[PBE+U] lead titanium vanadium oxide (Pb5TiV4O15) (space group No. 35): magnetic moment per atom = 0.00 μ_B/atom